Computed values

La-doped polar orthorhombic Hf0.25Zr0.75O2 (Pca2₁) with La on 6.25% of cation sites and charge-compensating vacancies on 1.56% of O sites, stress-free, one quasi-random Zr23Hf7La2O63 cell / PBEsol (remark: not checked against measurements) / average ion-clamped dielectric constant ε∞: 5.38
bare Si(001)-2×1, band of the symmetric Ge-H stretch of GeH2 bonded to Ge (one mode per cell) at the reacting site after the step Ge2H6(g) → Ge2H5* + H* (at neighbouring atoms of two dimers in one row (bare Si and bare Ge)), 2.4 nm² cell / rev-vdW-DF2 (remark: not checked against measurements; the product may have lower forms) / infrared band strength per cell for out-of-plane polarisation: 20 km/mol
HfF4 (-111) surface, reaction Hf(OCH3)* + F* + CH3OH(g) → Hf(OCH3)2* + HF(g) at a top Hf atom (originally bonded to 6 F), 1.78 nm² cell / r2SCAN+rVV10 (remark: not checked against measurements; a state may be metastable) / ΔE of ligand uptake: 0.22 eV
monoclinic ZrO2, pair made of a substitutional germanium impurity at the zirconium site and a substitutional scandium impurity at the zirconium site, charge 0, spin 1/2, about C1 symmetry, nucleus: Zr with 7 O at 2.04 to 2.33 Å, 2.17 Å from the atom with the most spin / HSE06 (remark: a lower, rearranged state exists; the isotropic part is numerically unsure by about 3 MHz; the isotropic part lacks core polarization) / smallest-magnitude principal value of the ⁹¹Zr hyperfine tensor: 12.0 MHz / ⁹¹Zr principal hyperfine coupling constant of intermediate magnitude: 14.0 MHz / ⁹¹Zr hyperfine interaction tensor eigenvalue of greatest magnitude: 14.5 MHz
amorphous InGaZnO_x (In/Ga/Zn molar ratio 1/2/1), O atom (bonded to 1 In, 1 Ga and 1 Zn; 2.75 Å from the defect) at an O vacancy holding one H (charge +1; as H on metal; the missing O was bonded to 1 In and 2 Ga; nearest metals Ga at 1.8 Å, In at 2.3 Å, Zn at 2.8 Å, Zn at 2.8 Å and Zn at 3.1 Å) / r2SCAN (remark: not checked against measurements; a learned potential made the glass; without the cell's charged background, about 0.2 eV higher per unit of positive charge; with the core hole its sign may differ) / initial-state O 1s core-level shift (CLS) from the mean O binding energy in the defect-free film: -0.06 eV / O 1s BE shift (initial state only, same atom, defective minus pristine): -0.05 eV
interstitial N2 molecule in a-GaZnO with Ga:Zn = 2:1, mean over sites beside voids / HSE06 + transition-state theory with r2SCAN prefactors (remark: a learned potential made the glass; not checked against measurements; a lower hop is often missed; one hop doesn't show how mobile it is) / log10(Γ/s⁻¹) for N2 site-to-site hopping via the lowest barrier, q = 0, T = 100 °C: -6.9 / log10(Γ/s⁻¹) for N2 site-to-site hopping via the lowest barrier, q = 0, T = 250 °C: -1.4 / log10(Γ/s⁻¹) for N2 site-to-site hopping via the lowest barrier, q = 0, T = 400 °C: 1.6
amorphous InGaZnO_x (In/Ga/Zn molar ratio 2/3/1), O atom (bonded to 2 In, 1 Ga and 1 Zn at 1.95 to 2.34 Å), defect-free, quenched sample 7 / HSE06 on r2SCAN geometries (remark: such values missed their lab check; a learned potential made the glass) / ¹⁷O quadrupolar coupling constant C_Q: 2.83 MHz
α-cristobalite SiO2(101) with 4.9 single Si-OH groups per nm², reaction O-H* + Ni(dmamp)2 → O-Ni(dmamp)* + Hdmamp (first ligand exchange; dmamp = 1-dimethylamino-2-methyl-2-propoxo), 1.63 nm² cell / transition-state theory on RPBE//r2SCAN+rVV10 (remark: r2SCAN+rVV10 missed its lab check on barriers; a higher saddle may lie on the way; a lower path may exist; a spin crossing wasn't calculated) / log10 of the surface reaction rate constant in s⁻¹, starting from the adsorbed state, at 100 °C: -0.4 / log10 of the surface reaction rate constant in s⁻¹, starting from the adsorbed state, at 200 °C: 2.5 / log10 of the surface reaction rate constant in s⁻¹, starting from the adsorbed state, at 300 °C: 4.3 / log10 of the surface reaction rate constant in s⁻¹, starting from the adsorbed state, at 400 °C: 5.6